Computed values

* CH3CCH adsorbed on Ti5Si3(0001) exposing both Si and Ti atoms: RPBE//rev-vdW-DF2 (remark: the same calculation in rev-vdW-DF2 missed its lab check on binding energies; the program warned about an electronic state) harmonic free energy of adsorption at 10 Pa (200 °C) -1.81 eV, harmonic free energy of adsorption at 10 Pa (300 °C) -1.53 eV, harmonic free energy of adsorption at 10 Pa (400 °C) -1.25 eV